| Crystal | Space group | System | Method | Remark | Result |
|---|---|---|---|---|---|
| WRuB4(11-20) slab | P-6m2 | 4.4 Å film | PET-MAD-S 1.6 (machine-learned potential) | - | γ_surf 3.44 J/m^2 |
| YAg2Si2 | I4/mmm | neutral Si-on-Ag antisite, 25-atom cell, from the pure elements | DFT (PBEsol) | - | formation energy 1.22 eV |
| NbVMo2 | Fm-3m | neutral Nb vacancy, 32-atom cell, from the pure elements | r2SCAN meta-GGA | - | formation energy 3.71 eV |
| ordered Sn0.5Ge0.5In2Se4 | R3m | neutral tin antisite on the indium site (6-fold site), 28-atom cell, from the pure elements | r2SCAN-L | doubtful: it includes the strain energy of another functional's geometry | formation energy 0.72 eV |